crystal; space group; method; bulk modulus [GPa]
Na3Cd2SbO6; C2/m; r2SCAN meta-GGA; 93
KBaHf6N9; P312; r2SCAN meta-GGA; 147
Sc6Nb2C7; P4332; r2SCAN meta-GGA; 157
Mo7Si16AsO48; P2; r²SCAN+U; 118
CuScTi11O24; P-1; r²SCAN+U; 185
LiBiO3; R-3; r²SCAN+rVV10; 74
ordered Ge0.5Si0.5O2; C2; r2SCAN meta-GGA; 37
GeTa2Te4; P21/c; r²SCAN+rVV10; 40